{"formula": "Zr4PdPt3Ge4", "sg": "P-43m, #215", "xc": "OFR2", "heat of formation [eV/atom]": -1.01}
{"formula": "ordered Mg0.5Zn0.5O", "sg": "P4/mmm, #123", "case": "superlattice with 3/3 periodicity", "xc": "r2SCAN meta-GGA", "average volume per atom [A^3/atom]": 9.5}
{"formula": "AuFeI4", "sg": "I-4, #82", "xc": "HSE06 hybrid DFT", "remark": "not the ground state", "computed band gap Eg [eV]": 1.32}
{"formula": "TiAgAl2", "sg": "P4/mmm", "xc": "OFR2", "computed band gap Eg [eV]": 0.00}
{"formula": "ordered W0.75Mo0.25STe", "sg": "P3m1, #156", "case": "ε_biax = -2% in the (0001) plane", "xc": "rVV10", "min. optical phonon freq. at Γ (imag. as negative) [cm-1]": 14.68}
{"formula": "RbTlS5", "sg": "Cm", "xc": "DFT-LDA", "remark": "without LO-TO splitting", "highest Γ-point phonon frequency [cm-1]": 472}
{"formula": "4H-ZnS", "sg": "P6_3mc, #186", "case": "-1% [0001] uniaxial strain", "xc": "DFT (PBEsol)", "E_strain [meV per atom]": 0.934, "uniaxial stress σ (positive in tension) [GPa]": -1.240}
{"formula": "ordered Rb0.5Na0.5CdP", "sg": "P4mm, #99", "xc": "PET-MAD-S 1.6 (machine-learned potential)", "min. optical phonon freq. at Γ (imag. as negative) [cm-1]": 71.18}